Computed values

hybrid DFT (HSE06) run on Al2La6Se14Si (space group P3) finished: calculated energy gap = 2.40 eV
hybrid DFT (HSE06) run on Y8GeSi3Se4 (space group R-3m) finished: calculated energy gap = 0.00 eV
hybrid DFT (HSE06) run on C12H10CrO6 (space group P21) finished: calculated energy gap = 3.22 eV
DFT (r2SCAN) run on As2OZr6 (space group C2/m) finished: calculated energy gap = 0.00 eV